## triclinic Bi2Hg4TaF12 [P1]
r2SCAN+rVV10 results
minimum plasma frequency over polarization directions: 0.00 eV
ratio of the second-largest to the largest principal plasma energy: 0.59
solar absorptivity of a planar surface: 54 %
daylight transmittance at a film thickness of 10 nm: 81 %
localized surface plasmon resonance quality factor −ε_1/ε_2 at 633 nm: 0.82
spectral reflectance at 633 nm: 50 %

## PbMo6O12 [R-3], temperature: 300
Boltzmann equation in r2SCAN results
r²SCAN-calculated mean κ_ph at 300 K: 3.36 W/mK
κ_lat along the lowest-conductivity axis (T = 300 K, BTE, r²SCAN): 2.68 W/mK
lattice thermal conductivity anisotropy ratio κ_max/κ_min at 300 K (BTE, r2SCAN): 1.76
average frequency-normalised phonon broadening at 300 K at the r2SCAN level: 2.7 %
relative coherence contribution to the lattice thermal conductivity at 300 K (BTE, r2SCAN): 9.73 %

## monoclinic Mg5ZrTa2N8 [C2/m]
r2SCAN with the gap of HSE06, with independent particles results
film k at 193 nm: 0.91
n_film(193 nm): 2.24

## monoclinic Bi2MgO2F4 [P21/c], wavelength: 248, thickness: 2000, diameter: 80, bias: 5, gap: HSE06, bands: semilocal
HSE06, with r2SCAN's spin-orbit correction results
computed absorber energy bandgap (E_g) in the photodiode: 3.92 eV

## rhombohedral ordered Zr0.5Ti0.5RuRhAl [R-3m]
HSE06 results
net magnetization: 0.00 Bohr magnetons per atom

## tetragonal Os2Al3 [I4/mmm]
r²SCAN results
density ρ: 11.21 g/cc
formation energy with respect to competing phases: 12 meV per atom
E_coh per atom: 5.96 eV atom⁻¹
D(E_F): 0.29 per eV per atom

## trigonal Bi2Sn2S5 [P-3m1]
r2SCAN+rVV10 results
formation energy per atom: -0.43 eV atom⁻¹

## tetragonal BeSeO4 [I-4], temperature: 300
HSE06 results
lattice thermal conductivity (LTC) along the highest-LTC direction, HSE06-BTE, 300 K: 16.86 W/mK
orientation-averaged phonon thermal conductivity at 300 K excluding phonon-isotope scattering (BTE with the HSE06 hybrid functional): 15.42 W/mK
four-phonon scattering rate normalized to the total rate for heat-carrying phonons at 300 K (BTE at the HSE06 level): 26.1 %
phonon mean free path at 50% cumulative lattice thermal conductivity at 300 K (BTE, HSE06): 30.1 nm
a-axis lattice thermal conductivity at 300 K (BTE, HSE06): 16.86 W/mK
lattice contribution to the thermal conductivity along b at 300 K (Boltzmann transport, HSE06 hybrid functional): 16.86 W/mK

## monoclinic La2Lu(BO3)3 [P21/c], (100) surface
r²SCAN results
specific surface energy: 0.96 J/m2

## monoclinic K2AlOHF5 [P2]
r²SCAN results
density ρ: 2.61 g/cc
formation energy with respect to competing phases: 72 meV per atom
E_coh per atom: 4.40 eV atom⁻¹

## monoclinic HfNbONS2 [P21]
DD-r2SCANH with spin-orbit coupling results
computed E_gap: 2.37 eV

## orthorhombic Sc4AlB6 [Cmmm], spin-orbit: if heavy
r²SCAN results
line resistivity at 8 nm linewidth and 300 K (square cross-section, r2SCAN with any spin-orbit coupling correction): 22.6 μΩ·cm

## monoclinic Sc3S4 [C2/m], (31-1) surface
r²SCAN results
vacuum work function: 3.65 eV

## Na3GaF6 [Ia-3]
HSE06 results
remark: with a line 98% as strong at 262 cm⁻¹
strongest IR-active phonon frequency from the HSE06 hybrid functional: 466 1/cm

## cubic MgPdSn [F-43m]
r²SCAN results
density ρ: 6.63 g/cc
formation energy with respect to competing phases: -3 meV per atom
E_coh per atom: 3.56 eV atom⁻¹
D(E_F): 0.42 per eV per atom

## rhombohedral Ti9B2N8 [R-3m]
r2SCAN, from the optical spectrum results
ω_p,intra: 5.64 eV

## ZnIn2SnN4 [Cmc21]
r²SCAN results
density ρ: 6.72 g/cc
E_coh per atom: 3.67 eV atom⁻¹

## WBSe2S [P3m1], carriers: holes
a thermal average over PBEsol's bands (fitted to HSE06's, with spin-orbit coupling) results
conductivity effective mass of holes from the HSE06 band structure: 0.618 m_0

## Mn3TiO8 [Pm]
derived from displacements and Berry phases for the dielectric response (r2SCAN+U) results
frequency of the softest polar mode: 146 1/cm

## hexagonal IrSn [P6/mmm]
r²SCAN results
net magnetization: 0.00 Bohr magnetons per atom

## rhombohedral Hf2ZrN2 [R3m]
r²SCAN results
net magnetization: 0.00 Bohr magnetons per atom

## Na2SrN6 [Immm]
r²SCAN results
density ρ: 2.82 g/cc
formation energy with respect to competing phases: 70 meV per atom
E_coh per atom: 3.87 eV atom⁻¹
D(E_F): 0.38 per eV per atom

## HfTiN2 [Fd-3m]
r²SCAN results
density ρ: 9.96 g/cc
formation energy with respect to competing phases: 41 meV per atom
E_coh per atom: 7.05 eV atom⁻¹
D(E_F): 0.39 per eV per atom

## orthorhombic La2O2Te5 [Cmcm]
a learned potential, on a structure that the potential relaxed and DFT didn't results
mean atomic volume of the structure optimised with a machine-learned potential and not with DFT: 26.92 Å³ per atom
E_f (MLIP energy and geometry, not DFT-relaxed): -1.752 eV atom⁻¹
energy relative to competing phases from a machine-learning potential, on a geometry optimized with the potential but not with DFT: 98 meV per atom

## HoNiC2 [Amm2]
r²SCAN results
bulk modulus B_0: 174 GPa

## monoclinic Ba4Ca2LaAgHf8O24 [Pm], temperature: 300
HSE06 results
lattice thermal conductivity (LTC) along the highest-LTC direction, HSE06-BTE, 300 K: 1.94 W/mK
orientation-averaged phonon thermal conductivity at 300 K excluding phonon-isotope scattering (BTE with the HSE06 hybrid functional): 1.75 W/mK
four-phonon scattering rate normalized to the total rate for heat-carrying phonons at 300 K (BTE at the HSE06 level): 16.9 %
phonon mean free path at 50% cumulative lattice thermal conductivity at 300 K (BTE, HSE06): 4.3 nm
a-axis lattice thermal conductivity at 300 K (BTE, HSE06): 1.79 W/mK
lattice contribution to the thermal conductivity along b at 300 K (Boltzmann transport, HSE06 hybrid functional): 1.53 W/mK

## triclinic ordered Hg0.5Cd0.5I2 [P-1]
at 0 K, the Pockels tensor results
largest clamped electro-optic coefficient: 0.00 pm/V
maximum clamped EO figure of merit n³r/ε_r (ε_r in the field direction): 0.00 pm/V
clamped n³r along the optimal direction: 0.0 pm/V

## Sb2O3 [Pccn], gap: G0W0, wavelength: 193, period: 100, width: 30, height: 150
Meep, on r2SCAN+rVV10 with the gap of G0W0 from r2SCAN results
WGP extinction ratio at 193 nm: 36.6 dB
193 nm transmittance as a wire-grid polarizer: 22 %

## Si2Te3 [C2]
r²SCAN results
formation energy per atom: -0.10 eV atom⁻¹
measured: Si2Te3 (P-31c): formation enthalpy -18.6 kcal/mol (298 K)

## Hg3ZnAu8O16 [P-4m2]
r2SCAN+rVV10 results
cell volume per atom: 15.0 Å³ per atom

## tetragonal Ni4Pt [I4/m], (101) surface
r²SCAN results
vacuum work function: 4.50 eV

## monoclinic ErCl3 [C2/m]
r2SCAN+rVV10 results
dn_avg/dP: 43.55 10⁻³ per GPa
max. stress optical coefficient (SOC): 11.7 per TPa
largest longitudinal-mode acousto-optic figure of merit: 39.91 10⁻¹⁵ s³/kg
maximum Brillouin figure of merit n⁷p²/(ρv): 330.6 10⁻⁹ m² s/kg